formula  space group  case  method  work function φ [eV]
tetragonal BaRh₄Sn₆ (001)  I4̄2m  slab thickness = 14.4 Å  PBEsol  4.25
Ti4RuCoCu2  P4mm  (110) surface, 8.6 Å film  PBEsol  4.37
tetragonal HfTaAu (100)  P4/nmm  slab thickness = 8.6 Å  r²SCAN  3.80
Mg5Pd6Sn  P2/m  (001) surface, 19.9 Å film  r²SCAN  4.17